Calculated properties

compound; space group; method; volume [Å³ per atom]
MgPd3In4; Im-3m, No. 229; r2SCAN+rVV10; 18
Ba4BiSb3O12; R-3, No. 148; r²SCAN; 16
NaCa2C6S2; P3m1, No. 156; r²SCAN; 15
ZrTa2; P-3m1, No. 164; r2SCAN+D4; 19
LuPtN; F-43m, No. 216; r2SCAN+rVV10; 15
Ba3NiO4; P4_2/mmc, No. 131; r2SCAN+U; 18
FePd9O10; P2/m, No. 10; r2SCAN+U; 12
SrGa2H6; Pa-3; HSE06; 13